Calculated properties

formula	case	functional	remark	d(Ir–C) at the transition state for the bond being cleaved [angstrom]	length of the forming C-H bond in the transition state [angstrom]	magnitude of the TS imaginary frequency with the slab atoms held fixed [cm-1]	net Bader charge of the adsorbate at the transition state [e]	zero-point energy correction to the forward activation energy [eV]
the reaction Ir(CH2CHCHCH2)(Cp)* + H* → Ir(CH2CHCHCH2)* + CpH* on Ir(211) precovered with 5.5 H per nm²	1.82 nm² cell	rev-vdW-DF2	the barrier may be far too high, as the path may not begin at the reactant's lowest pose; the barrier may be too low, as DFT didn't follow the whole path; a lower path may have been missed; DFT didn't follow the whole path; the saddle is mainly another motion than the bond's breaking	2.11	1.11	44	0.24	0.06